DFT results

clean Rh(111), surface Rh atom (bonded to 9 Rh, and to Cl of the adsorbate; level with the adsorbate-free surface's top heavy atom; one of 6 alike) beside reacted WCl6 (split into Cl5W (on Rh) and Cl (on Rh)), 1.01 nm⁻² coverage by r²SCAN+rVV10 (remark: other products may be lower) => lower end of the Rh–Rh bond-length range 2.63 Å, longest Rh–Rh bond 2.73 Å, Rh–Cl(ads) bond length 2.43 Å